{"compound": "Si(100)-(2×1) with 0.5 ML NH2 and 0.5 ML H (one of each on every dimer, NH2 all on one side of the row)", "system": "band of the Si-N stretch of NH bonded to Mo and Si (mixed with the Mo-N stretch of NH bonded to Mo and Si; motion of the slab's own bonds; one mode per cell) at the reacting site after the step N-H* + MoO2Cl2 → N-MoO2Cl* + HCl, lateral cell size 1.2 nm²", "method": "DFT-PBEsol", "remark": "the product may have lower forms", "average length of the stretching bonds [Å]": 1.779}
{"compound": "NH2-terminated α-cristobalite SiO2(101) (4.9 NH2/nm²)", "system": "band of the antisymmetric N-H stretch of weakly hydrogen-bonded NH2 bonded to Si (8 modes per cell), lateral cell size 1.6 nm²", "method": "rev-vdW-DF2", "remark": "one of several forms of this termination", "average length of the stretching bonds [Å]": 1.020}
{"compound": "hydroxylated α-Al2O3(0001) slab bearing 15.3 bridging OH per square nanometer of surface", "system": "band of the O-H stretch of weakly hydrogen-bonded OH bonded to two Al (mixed with the O-H stretch of hydrogen-bonded OH bonded to two Al; one mode per cell) at the reacting site after the step O-H* + SiMe3Cl → O-SiMe3* + HCl, lateral cell size 1.4 nm²", "method": "DFT-PBEsol", "remark": "the product may have lower forms", "average length of the stretching bonds [Å]": 0.970}
{"compound": "β-Si3N4(0001) surface terminated with 6.0 NH2 and 6.0 NH per nm²", "system": "band of the N-H stretch of weakly hydrogen-bonded NH bonded to Hf and Si (one mode per cell) at the reacting site after the step N-H* + Hf(NMe2)4 → N-Hf(NMe2)3* + HNMe2, lateral cell size 1.5 nm²", "method": "DFT-PBEsol", "remark": "the product may have lower forms", "average length of the stretching bonds [Å]": 1.025}
{"compound": "NH2/OH/NH-terminated amorphous Si2N2O (1.7, 3.4 and 3.4 groups/nm², respectively)", "system": "band of the antisymmetric Si-N stretch of NH bonded to two Si (mixed with the Si-O stretch of OH bonded to Si; 2 modes per cell), lateral cell size 1.2 nm²", "method": "DFT-PBEsol", "remark": "one small patch, and a learned potential made the glass", "average length of the stretching bonds [Å]": 1.721}
{"compound": "otherwise H-covered Ge(110)", "system": "band of the Ge-H stretch of GeH bonded to three Ge (2 modes per cell) at the reacting site after the step PH3(g) → PH2* + H* (at two bonded surface atoms (bare Ge and bare Ge)), 1.4 nm² cell", "method": "rev-vdW-DF2", "remark": "the product may have lower forms", "average length of the stretching bonds [Å]": 1.559}
{"compound": "hydroxylated m-HfO2(001) surface at a bridging OH coverage of 7.6 nm⁻²", "system": "band of the O-H stretch of hydrogen-bonded OH bonded to two Hf (the higher in wavenumber of 2 such; one mode per cell) at the reacting site after the step O-H* + HfCl4 → O-HfCl3* + HCl, lateral cell size 1.1 nm²", "method": "r2SCAN+rVV10", "remark": "the product may have lower forms", "average length of the stretching bonds [Å]": 0.976, "Cartesian IFC between the bonded atoms in the bond direction [eV/Å²]": 42.7, "H···O H-bond distance [Å]": 2.10}
{"compound": "bare Ru(0001)", "system": "band of the Al-Cl stretch of Cl bonded to Al and Ru (one mode per cell) at the reacting site after the step AlCl3 → AlCl2* + Cl*, 1.0 nm² cell", "method": "r2SCAN+rVV10", "remark": "the product may have lower forms", "average length of the stretching bonds [Å]": 2.260, "Cartesian IFC between the bonded atoms in the bond direction [eV/Å²]": 5.6, "relative contribution of the named vibration to the band [%]": 67}
{"compound": "Cu(111) (clean)", "system": "band of the C-C stretch of CH bonded to two C (mixed with the C-C stretch of CH bonded to two C and Cu; the 2nd highest in wavenumber of 3 such; one mode per cell) at the reacting site after the step aniline → NHPh* + H* (aniline dissociates at a bond to H), lateral cell size 0.9 nm²", "method": "r2SCAN+rVV10", "remark": "the product may have lower forms", "average length of the stretching bonds [Å]": 1.397, "Cartesian IFC between the bonded atoms in the bond direction [eV/Å²]": 30.9, "relative contribution of the named vibration to the band [%]": 76}
{"compound": "Mo(110) (clean)", "system": "band of the antisymmetric C-H stretch of CH3 bonded to C (2 modes per cell) at the reacting site after the step EtSH → SEt* + H* (EtSH dissociates at a bond to H), lateral cell size 1.1 nm²", "method": "DFT-PBEsol", "remark": "the product may have lower forms", "average length of the stretching bonds [Å]": 1.103}
{"compound": "NH2/H-terminated AlN(10-10) (one NH2 on each surface Al, one H on each surface N)", "system": "band of the antisymmetric N-C stretch of CH3 bonded to N (mixed with the skeletal bend at Hf bonded to five N; 2 modes per cell) at the reacting site after the step N-H* + Hf(NMe2)4 → N-Hf(NMe2)3* + HNMe2, lateral cell size 0.9 nm²", "method": "DFT-PBEsol", "remark": "the product may have lower forms", "average length of the stretching bonds [Å]": 1.443}